We ran GGA-PBE on ordered Mg0.5Cd0.5Se in #186 and found that its mass density is 4.314 g/cm³, its mean NN distance is 2.620 Å, its a is 4.315 Å, its lattice parameter c is 14.06 Å and its mean bond length between the Cd site and its 4 nearest neighbours is 2.673 Å.
We ran HSE06@PBE on a sheet of SnGeSeTe (+1% uniaxial strain along a shortest lattice vector) (remark: doubtful) and found that its E_vac − E_VBM is 4.9 eV.
When Sr3Mn2O8 in #166 is calculated with GGA-PBEsol, the formation enthalpy is -2.4 eV/atom.
We ran CHGNet 0.3.0 (machine-learned potential) on rutile palladium(II) fluoride (remark: doubtful: it relaxed to a cell whose proportions differ from the given one's by over 8%) and found that its c11 is 83.22 GPa, its c12 is 66.84 GPa, its c13 is 93.56 GPa, its c33 is 195.3 GPa and its c44 is -0.54 GPa.
We ran GGA-PBE on GeSi5 in #156 and found that its K0 is 83 GPa.
We ran PBEsol+D3 on KLaSn2O6 in P4/mmm (+1.6% biaxial strain in the (100) plane, other dimensions held) and found that its calculated electronic band gap is 0.9 eV.
We ran r2SCAN meta-GGA on Ba3V2MoO9 in #1 and found that its net magnetic moment μ is 0.3 Bohr magnetons per atom.
When Ga2NCl in P-6m2 is calculated with DFT-LDA, the electron effective mass m* is 0.69 mₑ.
When Ba2ZrPbO6 in P4/mmm (-3% biaxial strain in the (001) plane) is calculated with GGA-PBEsol (remark: doubtful: the gap is so narrow that the bands may be inverted), the harmonic average of the effective mass of holes over crystal directions is 1.401 mₑ.
When ordered Ga0.8Al0.2N in #119 is calculated with GGA-PBE, the a is 3.198 Å, the lattice parameter c is 22.56 Å, the mass density is 5.411 g/cm³, the mean NN distance is 1.950 Å, the distance from nitrogen to the closest atom in its first coordination shell is 1.913 Å and the longest center-to-vertex distance in the N coordination polyhedron is 1.973 Å.
We ran HSE06 hybrid DFT on RbAgSe in #139 and found that its calculated electronic band gap is 2.4 eV.
We ran GGA-PBEsol on IrPdNi6Si8 in #6 and found that its mean bond length between the Pd site and its 10 nearest neighbours is 2.562 Å.
When Pb2HgSeTe2 in #107 is calculated with PET-OMat-S (machine-learned potential) (remark: without LO-TO splitting), the top zone-centre optical mode is 117 cm⁻¹.
We ran MACE-MPA-0 (machine-learned potential) on CoPt2Ni2Si4 in #156 and found that its formation enthalpy is -0.4 eV/atom.
We ran GGA-PBE on LuGaYN3 in Imm2 and found that its a is 3.297 Å, its lattice constant b is 4.791 Å, its lattice parameter c is 9.756 Å, its mass density is 8.095 g/cm³, its mean NN distance is 2.268 Å and its distance from yttrium to the closest atom in its first coordination shell is 2.324 Å.
When ε-dititanium nitride in #136 (-2.4% biaxial strain in (001), no Poisson relaxation) is calculated with optB88-vdW, the calculated electronic band gap is 0.0 eV.
When SnSe2O6 in #205 (uniaxial [001] strain of -1.5%) is calculated with r2SCAN meta-GGA, the calculated electronic band gap is 3.7 eV.
We ran DFT-LDA on ordered AlTe0.5Se0.5 in #160 and found that its K0 is 29 GPa.
When Cd2InPO2 in I4/mmm is calculated with r2SCAN meta-GGA (remark: doubtful: it includes the strain energy of another functional's geometry), the formation enthalpy is -0.7 eV/atom.
We ran PET-MAD-S 1.6 (machine-learned potential) on Ga3PAs2 in #156 and found that its isotropic shear modulus μ (Hill approximation) is 43.08 GPa, its Young's modulus E in the Hill approximation is 106.5 GPa, its c11 is 132.7 GPa, its c12 is 38.83 GPa, its c13 is 30.43 GPa and its c33 is 142.0 GPa.
When WCoPtNi in #47 is calculated with PET-OMat-S (machine-learned potential), the formation enthalpy is 0.0 eV/atom.
When ordered LiTa0.5Nb0.5O3 in #146 ((0001)-plane biaxial strain: -2.4%) is calculated with GLLB-SC, the calculated electronic band gap is 6.1 eV.
We ran DFT-LDA on HgZn2S2Se in #156 and found that its c13 is 50.17 GPa, its c33 is 130.1 GPa and its c44 is 23.06 GPa.
When chalcopyrite zinc silicon arsenide ((100)-plane biaxial strain: -2%) is calculated with GGA-PBEsol, the electron effective mass m* is 0.34 mₑ.